tetragonal Sc2ZrGa (P4/mmm) | DFT-r2SCAN | ab-plane electron-phonon resistivity at 300 K: 36.68 micro-ohm cm | c-axis resistivity due to electron-phonon scattering at 300 K: 92.91 micro-ohm cm | λ: 0.519 | electron mean free path at 300 K: 3.138 nm
Si2CGe (P63mc), -2.25% biaxial strain in the (0001) plane, other dimensions held | DFT-r2SCAN | ab-plane electron-phonon resistivity at 300 K: 33.65 micro-ohm cm | c-axis resistivity due to electron-phonon scattering at 300 K: 68.28 micro-ohm cm | λ: 0.423 | electron mean free path at 300 K: 6.856 nm
trigonal In2AlP3 (P-3m1) | DFT-r2SCAN | ab-plane electron-phonon resistivity at 300 K: 72.87 micro-ohm cm | c-axis resistivity due to electron-phonon scattering at 300 K: 67.42 micro-ohm cm | λ: 1.319 | electron mean free path at 300 K: 2.061 nm
BaAl2H2 (P-3m1), on the lattice of BaGa2H2 | DFT-PBEsol (remark: doubtful) | ab-plane electron-phonon resistivity at 300 K: 20.41 micro-ohm cm | c-axis resistivity due to electron-phonon scattering at 300 K: 25.68 micro-ohm cm | λ: 0.091 | electron mean free path at 300 K: 35.87 nm
Sc3NiAl5 (P-62m), on the lattice of La3NiAl5 | DFT-PBEsol | ab-plane electron-phonon resistivity at 300 K: 41.41 micro-ohm cm | c-axis resistivity due to electron-phonon scattering at 300 K: 66.31 micro-ohm cm | λ: 0.282 | electron mean free path at 300 K: 6.119 nm
tetragonal HfVSi (P4/nmm) | DFT-r2SCAN | ab-plane electron-phonon resistivity at 300 K: 12.33 micro-ohm cm | c-axis resistivity due to electron-phonon scattering at 300 K: 28.30 micro-ohm cm | λ: 0.195 | electron mean free path at 300 K: 11.26 nm
hexagonal HfReSi (P-62m) | DFT-PBEsol | ab-plane electron-phonon resistivity at 300 K: 75.29 micro-ohm cm | c-axis resistivity due to electron-phonon scattering at 300 K: 24.55 micro-ohm cm | λ: 0.194 | electron mean free path at 300 K: 8.913 nm
tetragonal La2CuO2 (I4/mmm), at the lattice parameters of La2ZnO2 | DFT-PBEsol (remark: doubtful) | ab-plane electron-phonon resistivity at 300 K: 49.31 micro-ohm cm | electron mean free path at 300 K: 4.458 nm